Computed values

crystal & symmetry & case & theory & remark & result \\
\hline
MoP₂ (molybdenum diphosphide) & #36 & (100) biaxial strain, ε = -2% & DFT-r2SCAN & - & lowest zone-center optical phonon frequency (negative if imaginary) 223.8 cm^-1 \\
Sc2InAlN4 & P4mm & - & RPA@r2SCAN & - & heat of formation -1.26 eV per atom \\
CaHN & #62 & - & PET-MAD-S 1.6 (machine-learned potential) & - & lowest zone-center optical phonon frequency (negative if imaginary) 145.3 cm^-1 \\
NO₂ (nitrogen(IV) oxide) & #2 & under 2 GPa & sX-LDA & - & calculated direct band gap 3.971 eV \\
Al₄As₆BGa & #8 & - & DFT (LDA) & doubtful: it includes the strain energy of another functional's geometry & heat of formation -0.29 eV per atom \\
chalcopyrite zinc germanium diphosphide & #122 & (001) biaxial strain, ε = -1.5% & DFT-r2SCAN & - & ε⊥ (normal to the (001) plane) 1.306 % \\
Mo₂Si₃Ti & #38 & uniaxial strain ∥ [010]: +1.5%, transverse dimensions constant & DFT-PBEsol & without LO-TO splitting & ω_max(Γ) 391 cm^-1 \\
InN₂Ti₄Zn & #187 & ε_[11̄00] = -3%, uniaxial & DFT-HSE06 & - & lowest zone-center optical phonon frequency (negative if imaginary) 79.19 cm^-1 \\
ThSi2-type YSi2 & I41/amd & +1% biaxial strain in the (001) plane & DFT-r2SCAN & - & density of states within about 0.2 eV of the Fermi energy 0.429 states/eV per atom; E(ε) − E(0) 1.056 meV/atom; mean in-plane stress (negative in compression) 0.710 GPa \\
NiTa & #123 & - & DFT-HSE06 & - & compression modulus 220 GPa \\
RbLiSO₄ (lithium rubidium sulphate) & #216 & same cell size and shape as CsLiSO₄ & HSE06+BSE & - & exciton binding energy (lowest direct state) 1.438 eV; index of refraction at 589 nm (excitons included) 1.541 \\
Hg₄Se₂Te₃Zn & #160 & (112̄0) biaxial strain, ε = -3% & PET-OMat-S+D3(BJ) (machine-learned potential) & without LO-TO splitting & ω_max(Γ) 188 cm^-1 \\